We ran r2SCAN meta-GGA on Y3Zn2Ga (P4/mmm) and found that its G-modulus is 40.5 GPa, its Young's modulus is 101 GPa, its Poisson's ratio is 0.25, its D_calc is 5.70 g/cm³, its bulk modulus B is 67.3 GPa and its A_U is 0.73.